Calculated properties

bare Ag(111) following sulfur adsorption, 6.9 × 10¹⁴ cm⁻² S added, 0.86 nm² cell | r2SCAN+rVV10 (remark: a rebuilt layer, which a real surface needn't reach; from a provisional projection) | ICOHP prior to modification, averaged over the intact Ag–Ag back bonds of a lifted surface Ag that ends up bound to 2 added S: -0.67 eV | modified-surface mean ICOHP for the intact backbonds to Ag at a lifted surface Ag atom that binds 2 of the introduced S atoms: -0.34 eV